Calculated properties

| compound | space group | system | experiment | functional | remark | result |
|---|---|---|---|---|---|---|
| orthorhombic W5Nb3 | Pmm2, no. 25 | - | - | HSE06 | - | formation energy 0.09 eV atom⁻¹ |
| cubic AlNiFeTi | F-43m, no. 216 | +3% biaxial strain in the (001) plane | - | mBEEF | - | magnetic moment 0.25 Bohr magnetons per atom |
| monoclinic AsP5 | Cm, no. 8 | - | - | AFQMC | - | energy of cohesion 3.392 eV atom⁻¹ |
| orthorhombic CuPtMo5Nb | Pmm2, no. 25 | - | - | r2SCAN+SOC | - | cell volume per atom 15.3 Å³/atom |
| Mg2Ga2S5 | P-3m1 | - | - | rVV10 | - | formation energy -1.16 eV atom⁻¹ |
| orthorhombic titanium monosulfide | Cmcm, no. 63 | - | - | HSE06 | - | average DOS within approximately ±0.4 eV of the Fermi level 0.358 states/eV per atom; highest zone-center phonon frequency of the computed cell 403.9 cm⁻¹ |
| trigonal TiZrS4 | P-3m1, no. 164 | -2.25% biaxial strain in the (0001) plane, other dimensions held | - | HSE06+D3(BJ) | - | theoretical bandgap energy 0.88 eV |
| BaSrNb2O6 | Fm-3m | at 5 GPa | - | PET-OMat-S (machine-learned potential) | - | frequency of the lowest Γ-point optical mode (negative values denote imaginary frequencies) 51.18 cm⁻¹ |
| rhombohedral WLu6S12 | R-3, no. 148 | - | - | r2SCAN | - | crystallographic density Dx 6.374 g/cc; average nearest-neighbour interatomic distance 2.515 Å; a-axis length 11.55 Å; lattice constant c 10.95 Å; average nearest-neighbor distance at the 6-coordinate W site 2.392 Å |
| rhombohedral gallium nitride | R3m, no. 160 | -1.6% biaxial strain in the (0001) plane | unstrained GaN (wurtzite, P63mc): static permittivity = 9 | PBEsol | - | static relative permittivity 10.1 |
| In4AsN2P | Cm | - | - | LDA | - | cell volume per atom 20.2 Å³/atom |
| triclinic ZnMgSi2Sb3P | P1, no. 1 | - | - | r2SCAN | - | cell volume per atom 26.3 Å³/atom |
| SrMgO2 | P4/nmm | - | - | SevenNet-l3i5 (machine-learned potential) | - | formation energy -2.61 eV atom⁻¹ |
| LiIr2 | Fd-3m | - | - | PBEsol | - | crystallographic density Dx 13.76 g/cc; average nearest-neighbour interatomic distance 2.703 Å; a-axis length 7.230 Å; average nearest-neighbor distance at the 16-coordinate Li site 3.031 Å |
| cubic ZnCuAuZr | F-43m, no. 216 | - | - | LDA | - | cell volume per atom 15.4 Å³/atom |
| trigonal RuTiZrN3 | P312, no. 149 | - | - | PBEsol | - | C33 632.0 GPa; C44 138.5 GPa; Poisson's ratio (Voigt–Reuss–Hill average) 0.297; isotropic aggregate VP 7.859 km/s; transverse acoustic velocity vT in polycrystalline form 4.223 km/s; Debye temperature derived from elastic moduli 645.6 K |
| Li3AgI4 | I-42m | - | - | LDA | - | formation energy -1.22 eV atom⁻¹ |
| tetragonal PtIrMo | I4mm, no. 107 | - | - | LDA | - | cell volume per atom 14.6 Å³/atom |
| tetragonal Ti5WC3N3 | P4mm, no. 99 | - | - | r2SCAN | - | cell volume per atom 9.9 Å³/atom |
| orthorhombic HgCs2Cl | Cmcm, no. 63 | - | - | BEEF-vdW | - | formation energy -1.15 eV atom⁻¹ |
| cubic Ir3RuSr8 | Pm-3m, no. 221 | +2% uniaxial strain along [111], other dimensions held | - | TM | - | E_strained − E_unstrained 1.629 meV atom⁻¹; σ (uniaxial, tension positive) 0.946 GPa |
| orthorhombic Cu4CdSrO6 | Pmm2, no. 25 | +1.2% biaxial strain in the (001) plane | - | PBEsol | - | frequency of the lowest Γ-point optical mode (negative values denote imaginary frequencies) 53.78 cm⁻¹ |
| tetragonal Ir2TaV5 | P-4m2, no. 115 | - | - | TM | doubtful: the cell isn't fully relaxed | cell volume per atom 14.0 Å³/atom |
| rhombohedral Zn4Cd2S5Se | R3m, no. 160 | - | - | PBE0 | - | theoretical bandgap energy 3.01 eV |